Computed values

Task: estimate the optB86b-vdW result for Sn3Te4 [R-3m, #166].
Answer: energy of formation -0.23 eV per atom

Q: What does DFT (r2SCAN) give for YAu3 [Pmmn, #59]?
A: The energy of formation is -0.76 eV per atom.

Q: What does DFT (r2SCAN) give for Zr2SiSb3 [P-4m2, #115]?
A: The energy of formation is -0.63 eV per atom.

Q: What does r2SCAN+rVV10 give for InAsTe3 [R3m, #160]?
A: The energy of formation is -0.15 eV per atom.

Q: What does r2SCAN+rVV10 give for CsHoTe2 [R-3m]?
A: The energy of formation is -1.65 eV per atom.

Q: What does DFT (r2SCAN) give for Ca3Ir4Ge4 [I-43m, #217]?
A: The energy of formation is -0.75 eV per atom.

Q: What does r2SCAN+rVV10 give for Tl3NbSe4 [I-43m, #217]?
A: The energy of formation is -0.68 eV per atom.

Q: What does hybrid DFT (HSE06) give for InNbO4 [P2/c]?
A: The energy of formation is -2.33 eV per atom.

Task: estimate the DFT (r2SCAN) result for V10Ga6C [P-31m].
Answer: energy of formation -0.35 eV per atom

Q: What does r2SCAN+U give for Y3VO6 [Cmc21, #36]?
A: The energy of formation is -3.55 eV per atom.

Task: estimate the r2SCAN+rVV10 result for Pd2Se3 [Pmmn, #59].
Answer: energy of formation -0.31 eV per atom

Q: What does DFT (r2SCAN) give for TiSb12O20 [I23]?
A: The energy of formation is -1.50 eV per atom.

Q: What does DFT (r2SCAN) give for Cr4GeSe8 [F-43m]?
A: The energy of formation is -0.70 eV per atom.

Q: What does hybrid DFT (HSE06) give for Sr2La2O5 [Cmcm]?
A: The energy of formation is -3.13 eV per atom.

Q: What does r2SCAN+rVV10 give for NdMo6Te8 [R-3]?
A: The energy of formation is -0.48 eV per atom.

Task: estimate the DFT (r2SCAN) result for Y4MgIr [F-43m].
Answer: energy of formation -0.45 eV per atom